Calculated properties

Calculations on Hg on the Na site in KNa$_2$O$_4$V in I$\bar{4}$2m (1 in 8) with PBEsol+U yield a calculated maximum bandgap in the neighbourhood of the Fermi energy of 1.746 eV and a calculated HOMO-LUMO gap of 0.147 eV.

With r2SCAN meta-GGA, we obtain for Te on the I site in AcIO$_2$Sr in I4mm (1 in 5) a calculated maximum bandgap in the neighbourhood of the Fermi energy of 3.181 eV and a calculated HOMO-LUMO gap of 0.275 eV.

Calculations on a neutral Te-on-S antisite (site 2 of 5) in S$_5$Te$_3$Zn$_8$ in Cm (32-atom cell) with MS-B86bl yield a calculated maximum bandgap in the neighbourhood of the Fermi energy of 1.050 eV and a calculated HOMO-LUMO gap of 1.050 eV.

With HSE06 hybrid DFT, we obtain for Te on the I site in I$_6$PbTh in P$\bar{3}$1c (1 in 24) a calculated maximum bandgap in the neighbourhood of the Fermi energy of 1.295 eV, a calculated HOMO-LUMO gap of 1.291 eV, a total spin moment per cell of 1 Bohr magnetons and a largest local magnetic moment (spin contribution) of 0.587 Bohr magnetons.